| formula | symmetry | method | result |
|---|---|---|---|
| GaIn4As5 | Cm | PET-MAD-S 1.6 (machine-learned potential) | volume per atom 27.2 Å3/atom |
| Cd<sub>2</sub>Ti | P6/mmm | HSE06 | net magnetization 0.51 μB per atom |